Calculated properties

When a one-layer CuYP$_2$Se$_6$ sheet adopting the CuInP$_2$S$_6$ structure (uniform polarization reversal at fixed lattice, starting with the dipole pointing up, s is the path length over all atoms) is calculated with r2SCAN+rVV10 (remark: not checked against measurements), the energy relative to the start at s = 0.23 Å is 8.6 meV per 10-atom cell, the energy relative to the start at s = 0.48 Å is 27.3 meV per 10-atom cell, the energy relative to the start at s = 0.69 Å is 36.4 meV per 10-atom cell, the energy relative to the start at s = 1.04 Å is 17.3 meV per 10-atom cell, the energy relative to the start at s = 1.5 Å is -3.4 meV per 10-atom cell and the energy relative to the start at s = 1.8 Å is -3.6 meV per 10-atom cell.